## KMo2F7 (space group Fm-3m, cubic), transition: Néel
r²SCAN+U fit to orders results
Néel temperature in the mean-field approximation from a fit to the energies of magnetic configurations: 368 K
θ_CW (fit to energies of magnetic configurations): -376 K
spin-wave bandwidth from exchange constants fitted to magnetic orderings: 64 meV
magnon velocity v_m by energy-mapping analysis: 22.6 km/s

## RbFeO2 (space group I-42d, tetragonal), transition: Néel
r²SCAN fit to orders, mean field results
Néel temperature in the mean-field approximation from a fit to the energies of magnetic configurations: 1861 K

## Tl3CrCl5 (space group C2/c, monoclinic), transition: Néel
r²SCAN+U+rVV10 fit to orders, mean field results
Néel temperature in the mean-field approximation from a fit to the energies of magnetic configurations: 21 K

## FeScF6 (space group R-3, rhombohedral), transition: Néel
r²SCAN+U fit to orders, mean field results
Néel temperature in the mean-field approximation from a fit to the energies of magnetic configurations: 7 K

## ilmenite-type MnGeO3 (space group R-3, rhombohedral), transition: Néel
r²SCAN+U fit to orders, mean field results
Néel temperature in the mean-field approximation from a fit to the energies of magnetic configurations: 153 K

## RbHgF4 (space group I41/amd, tetragonal), transition: Néel
r²SCAN fit to orders, mean field results
Néel temperature in the mean-field approximation from a fit to the energies of magnetic configurations: 163 K

## LiMnAs (space group P4/nmm, tetragonal), transition: Néel
r²SCAN+rVV10 fit to orders, mean field results
Néel temperature in the mean-field approximation from a fit to the energies of magnetic configurations: 1648 K

## La2CrO2I4 (space group P21/m, monoclinic), transition: Néel
r²SCAN+U fit to orders, mean field results
Néel temperature in the mean-field approximation from a fit to the energies of magnetic configurations: 72 K

## NiMn(SeO3)2 (space group P21/c), transition: Néel
r²SCAN+U fit to orders results
Néel temperature in the mean-field approximation from a fit to the energies of magnetic configurations: 73 K
θ_CW (fit to energies of magnetic configurations): -57 K
spin-wave bandwidth from exchange constants fitted to magnetic orderings: 21 meV
magnon velocity v_m by energy-mapping analysis: 3.1 km/s

## Co(OH)2 (space group C2/m, monoclinic)
r²SCAN+U+rVV10 fit to orders, mean field results
Néel temperature in the mean-field approximation from a fit to the energies of magnetic configurations: 25 K

## CrVWO6 (space group P42nm, tetragonal), transition: Néel
r²SCAN+U fit to orders, mean field results
Néel temperature in the mean-field approximation from a fit to the energies of magnetic configurations: 140 K

## CoS (space group F-43m, cubic), transition: Néel
r²SCAN fit to orders, mean field results
Néel temperature in the mean-field approximation from a fit to the energies of magnetic configurations: 538 K

## Li2VO2F (space group C2/m, monoclinic), transition: Néel
r²SCAN+U fit to orders, mean field results
Néel temperature in the mean-field approximation from a fit to the energies of magnetic configurations: 418 K

## TlMnCl3 (space group Pnma, orthorhombic), transition: Néel
r²SCAN+U fit to orders results
Néel temperature in the mean-field approximation from a fit to the energies of magnetic configurations: 128 K
θ_CW (fit to energies of magnetic configurations): -154 K
spin-wave bandwidth from exchange constants fitted to magnetic orderings: 13 meV
magnon velocity v_m by energy-mapping analysis: 5.9 km/s
observed: TlMnCl3 (phase not stated): Curie-Weiss temperature -231 K

## MnBr2 (space group I-42d, tetragonal)
r²SCAN+U+rVV10 fit to orders, mean field results
Néel temperature in the mean-field approximation from a fit to the energies of magnetic configurations: 159 K

## K3Mn2OsH9 (space group R-3m, rhombohedral), transition: Néel
r²SCAN+rVV10 fit to orders results
Néel temperature in the mean-field approximation from a fit to the energies of magnetic configurations: 133 K
θ_CW (fit to energies of magnetic configurations): -234 K
spin-wave bandwidth from exchange constants fitted to magnetic orderings: 15 meV
magnon velocity v_m by energy-mapping analysis: 7.9 km/s

## Ruddlesden–Popper Sr2FeO3F, transition: Néel
r²SCAN+U fit to orders results
Néel temperature in the mean-field approximation from a fit to the energies of magnetic configurations: 806 K
θ_CW (fit to energies of magnetic configurations): -895 K
spin-wave bandwidth from exchange constants fitted to magnetic orderings: 84 meV
magnon velocity v_m by energy-mapping analysis: 34.5 km/s

## TiVBr2Cl2 (space group P2/c, monoclinic), transition: Néel
r²SCAN+U+rVV10 fit to orders, mean field results
Néel temperature in the mean-field approximation from a fit to the energies of magnetic configurations: 545 K

## MnFeF5 (space group C2221, orthorhombic), transition: Néel
r²SCAN+U fit to orders, mean field results
Néel temperature in the mean-field approximation from a fit to the energies of magnetic configurations: 336 K

## spinel CoRh2O4
r²SCAN+U fit to orders, mean field results
Néel temperature in the mean-field approximation from a fit to the energies of magnetic configurations: 28 K

## CrThN3 (space group P4mm, tetragonal), transition: Néel
r²SCAN fit to orders, mean field results
Néel temperature in the mean-field approximation from a fit to the energies of magnetic configurations: 278 K

## GaCrTe3 (space group R3m, rhombohedral), transition: Néel
r²SCAN+rVV10 fit to orders, mean field results
Néel temperature in the mean-field approximation from a fit to the energies of magnetic configurations: 391 K

## Cr2CF2 (space group P63mc), transition: Néel
r²SCAN+rVV10 fit to orders, mean field results
Néel temperature in the mean-field approximation from a fit to the energies of magnetic configurations: 2151 K

## CsCrTe (space group P4/nmm, tetragonal)
r²SCAN+rVV10 fit to orders, mean field results
Néel temperature in the mean-field approximation from a fit to the energies of magnetic configurations: 1018 K